DFT results

r2SCAN+rVV10 gives trigonal Al2Mg2Se5 (space group P-3m1) a shear modulus of 22 GPa and a Young's modulus of 57 GPa.
HSE06, of the electrons alone, at long wavelengths gives monoclinic AlGaTb2O6 (space group P21/c) a birefringence of 0.030 and a refractive index of 1.972.
DFT (r2SCAN) gives monoclinic TcPbAg23Sb7O32 (space group C2) a volume of 14.0 Å³ per atom.
r2SCAN+rVV10 predicts that rhombohedral ordered Ge0.25Si0.75 (space group R-3m) has a formation energy of 0.01 eV per atom.
hybrid DFT (HSE06) gives cubic K3SbO3 (space group P213) a calculated least direct gap of 4.48 eV and a calculated band gap with spin-orbit coupling of 4.46 eV.
DFT-PBEsol gives BaHfZrOs3PdAl2 (space group Pmmn) a shear modulus of 42 GPa and a Young's modulus of 102 GPa.
G0W0 from r2SCAN gives trigonal Zn3RaO4 (space group P3121) a calculated band gap by G0W0 of 3.17 eV.
DFT (r2SCAN) predicts that tetragonal Bi2RuHf2 (space group I4/mmm) has a bulk modulus of 44 GPa.
r2SCAN+U predicts that YCuO3 (space group P-4m2) has a calculated band gap of 0.20 eV.
hybrid DFT (HSE06) predicts that monoclinic Mo6BiY11Ba18O54 (space group C2/m) has a calculated band gap of 0.77 eV.
DFT (r2SCAN) predicts that tetragonal OsHf2Si2(201) surface (space group P4/mbm) has a work function of 4.31 eV.
r2SCAN+rVV10 gives ZnBeSi2N4 (space group Pc) a bulk modulus of 224 GPa.